Calculated properties

We ran DFT-r2SCAN on CoNi3Be4 in #123 and found that its modulus of rigidity is 140 GPa and its modulus of elasticity is 341 GPa.
When ScCuGe in #189 is calculated with DFT-r2SCAN, the modulus of rigidity is 75.3 GPa and the modulus of elasticity is 185 GPa.